compound & space group & theory & birefringence & index of refraction (n) \\
\hline
Pb2TiPoO6 & C2/m & HSE06, of the electrons alone, at long wavelengths & 0.071 & 2.616 \\
Al$_7$O$_{23}$P$_5$ & P1, #1 & r2SCAN, of the electrons alone, at long wavelengths & 0.009 & 1.464 \\
F$_{20}$Pb$_7$Sb$_2$ & C2/m, #12 & r2SCAN, of the electrons alone, at long wavelengths & 0.041 & 1.783 \\
AlCu$_3$In$_2$O$_6$ & C2/m, #12 & r2SCAN, of the electrons alone, at long wavelengths & 0.240 & 2.249 \\
Pt$_3$Sb$_4$Zr$_3$ & I$\bar{4}$3d, #220 & r2SCAN, of the electrons alone, at long wavelengths & 0.000 & 5.135 \\
O$_{29}$Sc$_6$Si$_{10}$ & P$\bar{1}$, #2 & r2SCAN, of the electrons alone, at long wavelengths & 0.061 & 1.777 \\
Mg3CdTe8 & R-3 & HSEsol, of the electrons alone, at long wavelengths & 0.109 & 3.049 \\
La$_2$O$_{12}$PbTi$_4$ & Amm2, #38 & HSE06, of the electrons alone, at long wavelengths & 0.053 & 2.320 \\